Simulation summary

compound & space group & case & functional & remark & result \\
\hline
ordered LiBa$_{0.5}$Ca$_{0.5}$P & P$\bar{3}$m1 & substitutional Sr impurity at the Ba site (Sr$_{Ba}$), 1/4 substitution & M06 & - & theoretical largest gap near E$_F$ 2.205 eV; theoretical HOMO-LUMO gap 2.205 eV \\
CaBiSbO$_6$ & P312 & - & MACE-MPA-0 (machine-learned potential) & - & v$_t$ (polycrystal) 2.722 km s⁻¹; Debye temperature (elastic) 370.1 K \\
MgCd$_5$ZnTe$_7$ & R3m & neutral missing Te atom (v$_{Te}$) (site 7 of 7), 42-atom cell, chemical potentials of the pure elements & HSE06 & - & E$_f$ 2.98 eV \\
MgZrNi$_2$(1 1 0) & Fm$\bar{3}$m & 4.4 Å thick film & r²SCAN & - & surface energy 1.56 J m⁻² \\
cupric oxide (CuO) & P4$_2$/mmc & substitutional Te impurity at the Cu site (Te$_{Cu}$), 1/16 substitution & r²SCAN+SOC & - & density of electronic states g(E) within roughly 0.4 eV on either side of the Fermi level 0.587 states/eV per atom \\
U2Cu2As3O & P4/nmm & La substituting for U (12-fold site), 12.5% La & HSE06 & - & cell spin magnetic moment 14.35 Bohr magnetons; largest on-site spin moment 1.976 Bohr magnetons \\
BeCu$_2$Br$_4$ & I$\bar{4}$2m & substitutional Se impurity at the Br site (Se$_{Br}$), 1/20 substitution & DD-PBE0 & - & theoretical largest gap near E$_F$ 2.427 eV; theoretical HOMO-LUMO gap 1.800 eV; cell spin magnetic moment 1 Bohr magnetons; largest on-site spin moment 0.290 Bohr magnetons \\
Si5Ge3Sn2 & Cm & - & rSCAN & doubtful: it includes the strain energy of another functional's geometry & ΔE$_f$ 0.07 eV per atom \\